A neutral Al vacancy (10-fold site) in CaFe4Al8 (I4/mmm) (supercell size: 26 atoms) was studied in DFT-r2SCAN, where its average DOS within approximately ±0.4 eV of the Fermi level equals 0.485 states/eV per atom, its spin polarization ratio near the Fermi energy equals -31.48 %, its net μ_spin per cell equals 16.39 μ_B and its maximum site-projected spin moment equals 2.301 μ_B.
ordered Si0.5Ge0.25Sn0.25 (Pmm2) was studied in DFT-PBEsol, where its average DOS within approximately ±0.4 eV of the Fermi level equals 0.136 states/eV per atom.
C-site Cl (next to 3 Mo and 3 Zr) in Zr2Mo2C3 (P-1) (site fraction 1/15) was studied in optPBE-vdW, where its average DOS within approximately ±0.4 eV of the Fermi level equals 0.452 states/eV per atom.
Within DFT-PBEsol, YbAg2Si2 (I4/mmm) (remark: doubtful: the average over energy may be far from the value at the Fermi level itself, and can even change the other way) is found to have an average DOS within approximately ±0.4 eV of the Fermi level of 2.418 states/eV per atom.
Pd5HgP (P4/mmm) was studied in MS2, where its average DOS within approximately ±0.4 eV of the Fermi level equals 0.445 states/eV per atom.
A neutral In self-interstitial in InGa3As2Sb2 (Pmm2) (supercell size: 32 atoms) was studied in DFT-r2SCAN, where its average DOS within approximately ±0.4 eV of the Fermi level equals 0.178 states/eV per atom.
Within OFR2, CuIr2Al4 (P4/mmm) is found to have an average DOS within approximately ±0.4 eV of the Fermi level of 0.359 states/eV per atom.
Within DFT-r2SCAN, GaSn7Si6Ge10 (P1) (small pair separation) (remark: doubtful) is found to have an average DOS within approximately ±0.4 eV of the Fermi level of 0.114 states/eV per atom and a pair interaction energy E_int (negative values indicate attraction) of 0.262 eV.
Sc3Pt4In (R-3m) was studied in HSE12, where its average DOS within approximately ±0.4 eV of the Fermi level equals 0.376 states/eV per atom.
In3Se4 (R-3m) was studied in MS0, where its average DOS within approximately ±0.4 eV of the Fermi level equals 0.169 states/eV per atom.
Within DFT-r2SCAN, a neutral Lu vacancy (20-fold site) in LuFe4B (P6/mmm) (supercell size: 36 atoms) is found to have an average DOS within approximately ±0.4 eV of the Fermi level of 0.576 states/eV per atom, a spin polarization ratio near the Fermi energy of -42.95 %, a net μ_spin per cell of 50.94 μ_B and a maximum site-projected spin moment of 2.847 μ_B.
Ga substituting for Cr in rock-salt CrN (Fm-3m) (1 in 16) was studied in DFT-HSE06 (remark: not the ground state), where its average DOS within approximately ±0.4 eV of the Fermi level equals 0.020 states/eV per atom, its spin polarization ratio near the Fermi energy equals 82.17 % and its maximum site-projected spin moment equals 2.678 μ_B.
A neutral Fe vacancy in Y3Fe2B2N3 (I4/mmm) (50-atom cell) was studied in DFT-r2SCAN, where its average DOS within approximately ±0.4 eV of the Fermi level equals 0.268 states/eV per atom, its spin polarization ratio near the Fermi energy equals -8.53 %, its net μ_spin per cell equals 14.93 μ_B and its maximum site-projected spin moment equals 2.123 μ_B.
Ti-site Sb in Ti2GaN (P63/mmc) (site fraction 1/16) was studied in DFT-HSE06, where its average DOS within approximately ±0.4 eV of the Fermi level equals 0.336 states/eV per atom.
Ge substituting for Si in TaNiSi (R-3m) (1 in 8) was studied in DFT-r2SCAN, where its average DOS within approximately ±0.4 eV of the Fermi level equals 0.508 states/eV per atom.
Within HSE12, Pt-site Pd (site 1 of 2) in D0c Pt3Al (site fraction 1/24) is found to have an average DOS within approximately ±0.4 eV of the Fermi level of 0.367 states/eV per atom.